Relaxed structures from a DFT study of interstitial H near the interface of ZrO2/SiO2 on Si(001)

They can include metastable forms and reference structures, such as a clean host or a free molecule. Learned potentials proposed many of the starting structures, and made any amorphous part.

A periodic cell (H9O260Si244Zr66, charge +1), relaxed in HSE06:
579
Lattice="10.8885 10.8885 0 -10.8885 10.8885 0 1.0815 -0.3679 38.1182" pbc="T T T"
O -2.559 8.101 0.227
O -8.027 13.605 0.162
O 2.859 13.603 0.161
O -2.559 18.989 0.225
Si -1.423 9.261 0.295
Si -6.851 14.73 0.304
Si 4.035 14.727 0.302
Si -1.423 20.148 0.293
Si 1.603 1.719 0.431
Si 2.011 7.048 0.399
Si 1.6 12.606 0.431
Si 2.009 17.934 0.397
Si -3.68 6.966 0.522
Si -6.778 9.378 0.452
Si 4.111 9.381 0.453
Si -3.681 17.854 0.52
Si -1.706 3.564 0.641
Si -3.377 12.677 0.598
Si 7.51 12.676 0.598
Si -1.705 14.454 0.642
Si 0.25 8.142 1.573
Si -8.055 10.934 1.642
Si 2.832 10.936 1.643
Si 0.249 19.03 1.572
Si 3.031 5.451 1.736
Si -2.406 10.897 1.741
Si 8.483 10.896 1.74
Si -5.213 13.661 1.68
Si 5.675 13.661 1.68
Si 3.031 16.338 1.735
Si -2.573 5.378 1.824
Si -5.248 8.184 1.772
Si 5.641 8.184 1.772
Si -2.574 16.266 1.824
Si 0.11 2.751 1.871
Si 0.109 13.64 1.873
Si -1.096 6.786 3.019
Si -9.354 9.527 3.022
Si 1.534 9.528 3.022
Si -6.612 12.259 3
Si 4.275 12.259 3.001
Si -1.096 17.674 3.019
Si 1.566 4.148 3.088
Si -6.543 6.789 3.146
Si 4.346 6.79 3.147
Si -3.851 9.562 3.074
Si 7.038 9.562 3.074
Si 1.566 15.036 3.088
Si -1.098 1.284 3.212
Si -3.96 4.099 3.179
Si -1.098 12.173 3.212
Si -3.96 14.988 3.179
Si -7.97 8.182 4.406
Si -2.477 8.157 4.394
Si 2.918 8.182 4.406
Si -5.254 10.909 4.408
Si 5.635 10.909 4.407
Si -7.954 13.62 4.4
Si 2.935 13.62 4.401
Si -2.477 19.045 4.395
Si -2.534 2.701 4.456
Si 0.22 5.48 4.461
Si -10.627 10.829 4.517
Si 0.262 10.829 4.518
Si -2.533 13.589 4.457
Si 0.22 16.368 4.461
Si -5.24 5.459 4.557
Si -5.24 16.347 4.558
Si -1.15 4.084 5.793
Si 4.258 4.073 5.825
Si -3.825 6.826 5.825
Si 1.575 6.838 5.801
Si -6.597 9.535 5.782
Si -1.145 9.489 5.818
Si 4.291 9.535 5.782
Si -3.9 12.245 5.801
Si 6.988 12.246 5.801
Si -9.276 12.252 5.809
Si 1.612 12.251 5.809
Si -1.15 14.972 5.794
Si 4.26 14.962 5.826
Si -3.826 17.715 5.825
Si 1.575 17.726 5.801
Si -1.145 20.378 5.818
Si -2.518 10.879 7.135
Si 8.37 10.88 7.135
Si 0.22 2.722 7.152
Si -2.488 5.441 7.187
Si 2.917 5.466 7.156
Si -5.22 8.184 7.159
Si 0.215 8.151 7.188
Si 5.668 8.184 7.158
Si -7.93 10.899 7.182
Si 2.958 10.898 7.183
Si -5.243 13.61 7.163
Si 0.22 13.609 7.153
Si 5.646 13.611 7.164
Si -2.489 16.33 7.186
Si 2.918 16.354 7.157
Si 0.215 19.04 7.188
Si -1.164 1.356 8.496
Si -3.878 4.074 8.523
Si 1.568 4.109 8.51
Si -6.585 6.802 8.513
Si 4.302 6.803 8.513
Si -9.309 9.523 8.522
Si -3.852 9.539 8.523
Si 1.579 9.521 8.524
Si 7.034 9.541 8.521
Si -1.165 12.243 8.498
Si -6.566 12.259 8.546
Si 4.32 12.26 8.545
Si -3.881 14.963 8.521
Si 1.569 14.995 8.51
Si -1.136 6.8 8.559
Si -1.137 17.688 8.558
Si 2.962 2.78 9.857
Si -5.231 5.439 9.885
Si 0.22 5.437 9.909
Si 5.656 5.44 9.885
Si -7.927 8.173 9.882
Si -2.513 8.171 9.903
Si 2.961 8.172 9.885
Si 8.374 8.173 9.897
Si -5.184 10.903 9.892
Si 0.176 10.863 9.853
Si 5.702 10.907 9.891
Si 11.066 10.865 9.851
Si -2.531 13.59 9.88
Si 8.362 13.59 9.883
Si 2.96 13.665 9.861
Si 0.221 16.323 9.905
Si 1.572 1.376 11.095
Si 1.567 12.263 11.099
Si -1.186 4.08 11.225
Si -3.889 6.807 11.243
Si 1.595 6.811 11.247
Si 6.996 6.814 11.239
Si -6.518 9.523 11.221
Si 4.365 9.529 11.222
Si -1.19 14.968 11.219
Si 1.595 17.7 11.24
Si 4.323 4.099 11.294
Si -1.174 9.534 11.29
Si 9.713 9.534 11.284
Si -3.853 12.238 11.312
Si 7.035 12.24 11.31
Si 4.325 14.986 11.294
Si -7.907 10.969 12.416
Si 2.976 10.968 12.425
Si 0.196 2.654 12.466
Si 0.182 13.539 12.465
Si -2.538 5.457 12.601
Si 2.976 5.507 12.638
Si 0.229 8.169 12.603
Si -2.536 16.353 12.589
Si 2.975 16.395 12.631
Si 0.225 19.055 12.594
Si -5.193 8.168 12.661
Si 5.694 8.179 12.657
Si -2.548 10.845 12.727
Si 8.338 10.843 12.72
Si -5.205 13.611 12.681
Si 5.687 13.613 12.683
Si -9.208 9.597 13.748
Si 1.542 14.926 13.74
Si 1.554 4.033 13.761
Si 1.676 9.602 13.769
Si 9.794 12.21 13.943
Si -1.146 6.813 13.957
Si -6.601 12.19 13.954
Si -1.098 12.211 13.962
Si 4.286 12.198 13.951
Si -3.861 15.01 14.032
Si -1.151 17.705 13.956
Si -6.621 6.904 14.075
Si 4.264 6.923 14.072
Si 7.026 15.002 14.052
Si -3.871 9.469 14.18
Si 7.016 9.473 14.181
Si 2.633 2.487 15.117
Si 0.055 5.178 15.096
Si 2.634 13.401 15.1
Si 0.053 16.069 15.09
Si 0.563 0.171 15.161
Si -2.147 2.964 15.218
Si -7.604 8.76 15.223
Si 3.288 8.776 15.244
Si 0.572 11.073 15.188
Si -2.159 13.866 15.216
Si -5.015 5.756 15.349
Si 5.874 5.763 15.319
Si -5.785 10.386 15.252
Si 5.107 10.4 15.254
Si -2.632 7.839 15.501
Si 8.252 7.839 15.505
O 1.566 1.367 15.644
O 1.574 12.28 15.635
O -1.038 4.084 15.7
O -1.044 14.98 15.698
O -3.811 6.759 15.801
O 7.073 6.757 15.807
H 0.829 5.804 16.192
H 0.828 16.696 16.183
O 3.069 14.199 16.448
O 3.072 3.237 16.497
O 0.3 21.107 16.549
O 0.329 10.251 16.591
O -2.731 13.126 16.558
O 8.204 13.09 16.562
O 5.14 5.356 16.72
O 2.507 8.659 16.717
H -5.515 10.812 16.655
H 5.384 10.828 16.655
O 2.485 19.516 16.686
O 5.167 16.269 16.77
O -1.966 8.088 16.996
O -1.971 18.979 17
Si 1.291 20.251 17.518
Si 1.304 9.373 17.561
Si 2.609 3.404 18.025
Si 2.606 14.277 17.993
O 6.496 14.404 17.981
O -4.391 14.455 18.035
O 1.094 4.005 18.145
O -0.816 5.94 18.066
Si -2.997 13.63 18.067
Si 7.903 13.612 18.058
O 1.096 14.899 18.115
O -0.822 16.836 18.068
Si 5.343 4.683 18.157
Si -1.081 7.528 18.243
Si 5.343 15.517 18.175
Si -1.084 18.423 18.249
O 0.352 8.271 18.265
O 0.348 19.178 18.274
O -1.637 3.508 18.542
O -1.629 14.387 18.535
O -8.879 10.315 18.62
O 2.658 12.806 18.634
O 3.849 4.255 18.679
Si -0.364 4.521 18.707
O 1.983 10.273 18.723
O 3.85 15.091 18.671
Si -0.354 15.407 18.688
O 2.712 2 18.826
O -3.367 12.398 19.023
O 7.566 12.397 19.043
O 5.955 5.668 19.294
O -4.921 5.546 19.361
Si -8.829 11.61 19.571
Si 2.06 11.651 19.568
O -1.848 7.764 19.685
O -1.848 18.676 19.692
O 0.549 1.201 19.932
O -4.235 10.107 20.035
O 0.555 12.135 19.957
O 6.671 10.132 20.052
O -0.153 4.739 20.291
Si -3.35 11.455 20.317
Si 7.561 11.471 20.347
O -0.125 15.628 20.268
O -1.771 11.14 20.565
O 9.132 11.132 20.623
H 3.249 2.862 20.676
Si -4.442 16.17 20.79
Si -4.506 5.18 20.882
O -7.99 11.357 20.924
O 2.93 11.471 20.917
Si -0.495 11.922 21.139
O -3.007 15.508 21.053
Si -0.459 1.016 21.156
O -3.052 4.56 21.2
Si -1.687 8.004 21.283
Zr -4.915 8.799 21.329
Si -1.693 18.914 21.292
Zr 5.988 8.84 21.352
O 6.403 6.719 21.542
O 5.287 15.04 21.52
O -5.512 15.14 21.454
O 3.131 3.053 21.619
O -4.543 6.65 21.584
O 3.255 5.772 21.7
O -0.525 8.963 21.685
O -3.85 12.123 21.695
O 7.061 12.149 21.718
O -0.525 19.874 21.692
O 3.247 16.635 21.767
Zr -1.146 4.485 21.913
Zr -1.146 15.378 21.863
O -0.812 2.417 21.96
O -6.747 8.214 21.987
O 4.157 8.229 22.015
O -0.858 13.312 21.96
Si 3.945 4.386 22.135
O -3.052 8.567 22.067
O 7.853 8.617 22.099
O -1.564 17.509 22.147
O -1.555 6.603 22.151
O 2.851 14.034 22.235
O 1.552 7.688 22.253
Si 3.896 15.245 22.281
O 1.543 18.566 22.257
O 0.28 0.311 22.427
O 0.175 11.186 22.423
Si 3.015 7.177 22.466
Si 3.01 18.057 22.478
O -5.488 10.238 22.649
O 5.396 10.287 22.659
Zr 3.132 11.927 22.83
Zr -7.788 11.823 22.855
Zr 0.696 9.244 23.212
O 0.384 15.7 23.239
Zr 0.682 20.097 23.226
O 0.399 4.827 23.314
Zr -3.331 6.621 23.393
O -8.297 9.917 23.381
O 2.595 9.955 23.37
Zr -3.321 17.537 23.407
O 1.7 2.093 23.62
Zr -4.322 11.736 23.586
Zr 6.594 11.757 23.608
O -6.049 12.768 23.619
O 4.883 12.818 23.666
O 3.749 4.398 23.768
O 1.599 12.713 23.827
O 3.858 15.46 23.937
O -4.46 15.908 23.886
Zr -0.395 1.603 24.036
O -2.037 4.892 24.032
O -4.422 5.007 23.951
O -2.066 15.779 24.013
O 3.331 7.115 24.131
Zr -0.464 12.442 24.052
O -2.493 12.884 24.086
O 8.472 12.891 24.11
O 3.336 18.069 24.144
O -5.012 7.592 24.159
O 5.867 7.603 24.155
Zr -6.429 9.154 24.223
Zr 4.446 9.201 24.22
Zr 1.843 14.721 24.256
Zr 1.803 3.97 24.51
O 0.581 7.858 24.783
O -0.258 10.63 24.845
O 10.7 10.69 24.848
Zr -0.488 16.913 24.834
O 0.55 18.725 24.785
Zr -0.535 6.109 24.852
O -2.208 7.473 24.872
O -2.184 18.343 24.873
O -4.701 10.163 24.993
O 6.214 10.167 24.986
Zr 5.018 5.9 25.079
Zr -3.408 14.508 25.115
Zr 5.021 16.798 25.116
O -7.266 11.23 25.167
O 3.698 11.212 25.187
Zr 7.518 14.51 25.157
O 0.143 3.009 25.432
O 0.103 13.969 25.353
O -4.346 12.576 25.592
O 6.588 12.584 25.606
O 1.358 16.371 25.562
O 1.262 5.528 25.715
Zr -6.382 13.045 25.782
Zr 4.527 13.085 25.807
O 2.709 13.914 25.995
O -5.347 14.889 25.981
O 2.708 3.024 26.1
O -7.189 8.762 26.122
O 3.702 8.767 26.121
O 5.586 14.897 26.067
Zr 2.129 18.193 26.143
Zr 2.14 7.352 26.163
O 6.662 6.264 26.42
O -4.215 6.279 26.467
O 3.714 5.979 26.596
O -2.305 9.78 26.633
O 8.6 9.779 26.601
O 3.738 16.911 26.642
O -1.191 6.016 26.712
O -1.13 16.896 26.707
Zr -2.628 7.603 26.905
Zr 8.286 7.594 26.883
Zr -0.384 10.435 26.917
Zr 10.516 10.425 26.918
Zr -4.105 10.663 26.871
Zr 6.807 10.663 26.865
O 1.468 0.765 27.032
O 1.276 9.142 27.009
Zr -7.87 10.448 27.04
Zr 3.02 10.483 27.03
O 1.463 11.682 26.999
O -2.937 14.636 27.015
O 1.276 20.008 27.009
O -2.912 3.761 27.054
O 9.926 12.336 27.234
O -0.966 12.362 27.161
Zr 0.93 13.625 27.266
Zr 0.931 2.688 27.392
O -6.178 11.757 27.431
O 4.707 11.793 27.451
O -4.411 8.844 27.701
O 6.503 8.841 27.691
Zr -4.395 15.81 28.01
Zr 6.484 15.811 28.037
O -0.918 7.944 28.134
O -0.929 18.843 28.126
O 1.955 6.931 28.213
O 1.881 17.759 28.19
O -3.641 12.045 28.292
O 7.243 12.037 28.307
O -0.518 14.827 28.319
O -0.524 3.938 28.352
O 2.229 3.793 28.508
Zr -2.01 13.389 28.539
O 2.238 14.655 28.454
Zr 8.861 13.387 28.561
O -5.974 14.569 28.577
O 4.898 14.576 28.616
Zr 3.365 5.487 28.658
O -2.896 6.21 28.7
Zr 3.347 16.361 28.652
O -2.88 17.084 28.657
Zr -0.967 5.885 28.904
Zr -0.944 16.774 28.882
O -5.699 6.405 28.993
O 5.204 6.413 28.959
O -8.095 9.683 29.021
O 2.782 9.712 29.015
O -0.28 10.346 29.011
O 10.624 10.336 29.019
Zr 0.822 8.53 29.134
Zr 0.825 19.411 29.132
Zr -5.291 12.782 29.35
Zr 5.588 12.779 29.359
O 0.9 1.885 29.525
Zr 5.778 8.348 29.546
O 0.872 12.78 29.523
Zr -5.116 8.335 29.555
O -3.594 14.365 29.552
O 7.283 14.359 29.575
O -5.486 10.508 29.804
O 5.398 10.501 29.798
O -7.166 12.411 30.024
O 3.714 12.406 30.032
O 0.157 6.956 30.251
O 0.141 17.855 30.253
Zr 2.35 2.978 30.397
O -1.664 12.748 30.422
O 9.245 12.753 30.441
Zr 2.326 13.858 30.366
O 2.916 5.111 30.542
O 2.849 15.997 30.524
O -3.508 8.241 30.555
O 7.379 8.231 30.553
Zr -7.28 10.371 30.679
Zr 3.599 10.369 30.677
Zr -0.017 11.382 30.749
Zr 10.879 11.372 30.758
O -1.35 4.654 30.942
O -1.34 15.529 30.929
O 0.907 9.374 31.041
O 0.916 20.26 31.044
O -6.453 8.502 31.074
O 4.431 8.496 31.063
O -5.051 13.4 31.409
O 5.843 13.379 31.422
Zr -2.975 14.148 31.572
Zr 7.911 14.143 31.588
O 1.944 0.885 31.771
O 1.935 11.765 31.769
O 1.058 3.712 31.85
O 1.057 14.577 31.859
Si -3.181 8.429 32.126
Si 7.707 8.424 32.123
O 3.512 3.396 32.25
Si -0.311 4.518 32.161
O 3.519 14.294 32.221
Si -0.309 15.394 32.155
O -3.822 4.94 32.276
Zr 0.272 7.904 32.341
O -3.819 15.834 32.266
Zr 0.271 18.787 32.338
O 2.421 7.228 32.44
O -1.714 7.879 32.373
O -1.021 10.991 32.449
O 2.42 18.111 32.437
O -1.717 18.763 32.377
O -3.436 9.971 32.509
O 7.453 9.968 32.505
O 9.871 10.974 32.451
Zr 2.526 5.203 32.66
Si -6.056 13.491 32.694
Si 4.823 13.491 32.691
Zr 2.52 16.081 32.652
O 0.344 5.845 32.789
O -3.074 12.613 32.801
O 7.827 12.607 32.813
O 0.345 16.725 32.776
O -4.366 7.6 32.947
O 6.517 7.601 32.945
O -7.705 9.854 32.866
O 3.183 9.853 32.865
O -6.635 12.008 33.042
O 4.236 12.015 33.05
Si 8.407 11.141 33.116
Si -2.486 11.151 33.112
O 4.743 5.964 33.163
Zr -6.825 7.977 33.168
Zr 4.071 7.981 33.164
Si -8.151 11.382 33.16
Si 2.726 11.379 33.158
O 4.744 16.855 33.165
O -1.098 3.613 33.285
Si -4.5 5.956 33.299
Si 6.388 5.954 33.295
O -1.105 14.5 33.282
O -5.452 14.188 34.035
O 5.425 14.189 34.034
O 0.287 8.729 34.135
O 0.289 19.611 34.134
O 1.922 0.8 34.482
O 1.912 11.683 34.483
O 2.431 5.236 34.61
O 2.424 16.121 34.604
O -3.688 5.847 34.705
O -2.622 10.975 34.731
O 8.268 10.965 34.735
O -3.688 16.735 34.701
Si -0.889 3.445 34.942
Si -0.893 14.335 34.938
O 3.414 7.638 35.008
O 3.405 18.523 35.01
O 0.633 2.888 35.289
O 0.628 13.774 35.287
O -1.628 7.464 35.445
O 8.807 13.394 35.449
O -1.633 18.355 35.444
O 3.493 2.529 35.518
O -1.251 4.912 35.502
O -2.088 13.401 35.45
O 3.488 13.412 35.519
O -1.25 15.803 35.497
Si 1.964 1.948 35.639
Si 2.442 6.479 35.644
Si -0.143 8.147 35.574
Si 1.958 12.832 35.638
Si -5.771 13.675 35.569
Si 5.113 13.671 35.566
Si 2.435 17.361 35.643
Si -0.145 19.033 35.573
Si -2.4 6.061 35.684
O -4.678 12.458 35.709
O 6.212 12.458 35.701
Si -2.401 16.949 35.682
Si -3.066 12.14 35.76
Si 7.823 12.136 35.758
O 0.938 7.002 35.923
O 0.931 17.883 35.925
O -0.089 9.221 36.816
O -5.45 14.674 36.816
O 5.436 14.67 36.814
O -0.088 20.107 36.814
O 1.887 1.242 37.093
O 2.87 5.909 37.1
O 1.881 12.129 37.094
O 2.866 16.792 37.098
O -3.026 6 37.178
O -3.027 16.888 37.175
O -2.726 11.682 37.258
O 8.158 11.682 37.258
H -0.152 3.617 37.426
H -5.05 9.583 37.359
H 5.84 9.586 37.361
H -0.152 14.507 37.426
O -6.78 7.88 38.091
O 4.109 7.883 38.093
